crystal, symmetry, system, method, remark, result
BaSrRu₂Si₂, No. 99, -, r2SCAN+rVV10, -, ΔEf -0.61 eV per atom
RbTmO₂, No. 166, Ba on the Rb site (Ba_Rb), r2SCAN with HSE06 band edges, further charges may be stable, N_unpaired (q = +1) 0.00; N_unpaired (q = 0) 1